DFT results

[MACE-MPA-0 (machine-learned potential)] CsTiO6Br (space group P312): volume per atom = 17.5 A^3/atom
[BEEF-vdW] NbWTe4 (space group Cm): ΔEf = -0.22 eV per atom
[r²SCAN] rhombohedral Br6 In2 La1 Rb1 (space group R3): volume per atom = 41.4 A^3/atom
[HSE06] trigonal C4 Si2 Ti1 W1 (space group P3m1): ΔEf = 0.02 eV per atom